anatase TiO2 (I41/amd), vacancy of Ti, charge -1, spin 1/2, about Cs symmetry, nucleus: Ti with 6 O at 1.85 to 2.04 Å, 2.04 Å from the atom with the most spin by HSE06 (remark: this charge is never the stable one; the state is in doubt) → ⁴⁷Ti isotropic hyperfine coupling constant 2.89 MHz, titanium-47 axial hyperfine parameter b, defined by A∥ = a + 2b 0.44 MHz, quadrupole coupling constant eQV_zz/h for titanium-47 49.1 MHz, quadrupole asymmetry parameter 0.14, N↑ − N↓ in the atom's Voronoi cell -0.019 electrons, local s-channel spin population (PAW-sphere projection) -0.001 electrons
monoclinic HfO2 (P21/c), interstitial Ti, charge -1, spin 1/2, about C1 symmetry, nucleus: Ti with 6 O at 2.05 to 2.64 Å and 3 Hf at 2.51 to 2.79 Å, part of the defect and with the most spin by HSE06 (remark: transition-metal guests' couplings missed their lab check; much of the isotropic part may be the PAW potential's error; the orbital term is left out, and may be large) → ⁴⁷Ti isotropic hyperfine coupling constant -16.4 MHz
tetragonal SrTiO3, Mg atom occupying a Ti lattice site (Mg_Ti), charge -1, spin 1/2, about C1 symmetry, nucleus: Ti with 6 O at 1.87 to 2.08 Å, 1.95 Å from the atom with the most spin by r2SCAN on HSE06 geometries (remark: this charge is never the stable one; some of the distortion may be the host's own; in a test radical the isotropic part was over 25% off the all-electron value) → ⁴⁷Ti isotropic hyperfine coupling constant 5.85 MHz, titanium-47 axial hyperfine parameter b, defined by A∥ = a + 2b -0.19 MHz
β-Si3N4, H-Ti pair (H_i–Ti_Si), charge -2, spin 1/2, about Cs symmetry, nucleus: Ti with 1 H at 1.78 Å and 4 N at 1.93 to 2.07 Å, part of the defect and with the most spin by DD-PBE0 on HSE06 geometries (remark: transition-metal guests' couplings missed their lab check; much of the isotropic part may be the PAW potential's error; the orbital term is left out, and may be large) → ⁴⁷Ti isotropic hyperfine coupling constant 38.6 MHz
monoclinic ZrO2 (P21/c), Ti on Zr's site, charge +2, spin 1, about C1 symmetry, nucleus: Ti with 7 O at 1.89 to 2.17 Å, part of the defect, 2.11 Å from the atom with the most spin by HSE06 (remark: transition-metal guests' couplings missed their lab check; a lower, rearranged state exists; much of the isotropic part may be the PAW potential's error; the orbital term is left out, and may be large) → ⁴⁷Ti isotropic hyperfine coupling constant 3.26 MHz
HfZrO4 (Pc), Ti on Hf's site, polar orthorhombic phase, Hf and Zr in alternate (001) planes, charge +2, spin 1, about C1 symmetry, nucleus: Ti with 7 O at 1.90 to 2.21 Å, part of the defect, 2.21 Å from the atom with the most spin by PBEsol on HSE06 geometries (remark: transition-metal guests' couplings missed their lab check; a lower, rearranged state exists; much of the isotropic part may be the PAW potential's error; the orbital term is left out, and may be large) → ⁴⁷Ti isotropic hyperfine coupling constant 2.68 MHz
4H-SiC, vacancy-Ti pair (Vac_C–Ti_Si), 4H polytype, charge +1, spin 1/2, on the hexagonal site of C and the quasi-cubic site of Si, about Cs symmetry, nucleus: Ti with 3 C at 2.00 to 2.13 Å, part of the defect and with the most spin by r2SCAN on HSE06 geometries (remark: transition-metal guests' couplings missed their lab check; much of the isotropic part may be the PAW potential's error; the orbital term is left out, and may be large; in a test radical the isotropic part was over 25% off the all-electron value) → ⁴⁷Ti isotropic hyperfine coupling constant -5.27 MHz
beta-Ga2O3 (No. 12), vacancy-Ti pair (Vac_Ga–Ti_Ga), charge 0, spin 1, on the Ga site with 4 O at a mean 1.84 Å and the Ga site with 4 O at a mean 1.84 Å, about C2h symmetry, nucleus: Ti with 6 O at 1.96 to 1.97 Å, part of the defect, 3.71 Å from the atom with the most spin by DD-PBE0 on HSE06 geometries (remark: transition-metal guests' couplings missed their lab check) → ⁴⁷Ti isotropic hyperfine coupling constant 0.08 MHz, titanium-47 axial hyperfine parameter b, defined by A∥ = a + 2b -0.09 MHz
c-In2O3, O-Ti pair (O_i–Ti_In), charge 0, spin 1/2, on the In site with 6 O at a mean 2.19 Å, about C1 symmetry, nucleus: Ti with 7 O at 1.85 to 2.23 Å, part of the defect, 1.85 Å from the atom with the most spin by PBEsol on HSE06 geometries (remark: transition-metal guests' couplings missed their lab check; this charge is never the stable one; much of the isotropic part may be the PAW potential's error; the orbital term is left out, and may be large) → ⁴⁷Ti isotropic hyperfine coupling constant 3.12 MHz
wurtzite GaN, Ti interstitial (Ti_i), charge +3, spin 1/2, about Cs symmetry, nucleus: Ti with 6 N at 1.83 to 2.68 Å and 5 Ga at 2.46 to 2.58 Å, part of the defect and with the most spin by PBEsol on HSE06 geometries (remark: transition-metal guests' couplings missed their lab check; much of the isotropic part may be the PAW potential's error; the orbital term is left out, and may be large) → ⁴⁷Ti isotropic hyperfine coupling constant 29.3 MHz